DFT results

We ran r2SCAN-D4//ωB97X-D3(BJ) on gaseous Ti(OiPr) (name: isopropoxotitanium) (remark: not checked against measurements; a ground state's spin is unsure) and found that its vertical ionization potential is 6.14 eV, its adiabatic ionization energy is 5.89 eV, its vertical electron affinity (VEA) is 0.54 eV and its adiabatic EA is 0.57 eV. We ran B2GP-PLYP-D3(BJ)//ωB97X-D3(BJ) on gaseous ZnMe(hfac) (name: (hexafluoroacetylacetonato)(methyl)zinc) (remark: not checked against measurements) and found that its vertical ionization potential is 10.17 eV, its adiabatic ionization energy is 9.63 eV, its vertical electron affinity (VEA) is 1.15 eV, its adiabatic EA is 1.69 eV and its VDE (anion) is 2.08 eV. When gaseous SiCl2(OSiMe3) (name: dichloro(trimethylsiloxo)silicon) is calculated with ωB97M-V//ωB97X-D3(BJ) (remark: not checked against measurements), the vertical ionization potential is 8.50 eV, the adiabatic ionization energy is 6.85 eV, the vertical electron affinity (VEA) is 1.48 eV, the adiabatic EA is 2.67 eV and the VDE (anion) is 3.61 eV. We ran PBE0-D3(BJ)//ωB97X-D3(BJ) on gaseous BH2Et (name: ethylborane) and found that its vertical ionization potential is 11.08 eV and its adiabatic ionization energy is 9.94 eV.